| crystal | symmetry | method | formation energy per atom [eV per atom] |
|---|---|---|---|
| PbIn4Te3 | I4/mcm | r²SCAN | -0.3 |
| AlIn4P2Sb3 | R3m | GGA-PBEsol | -0.1 |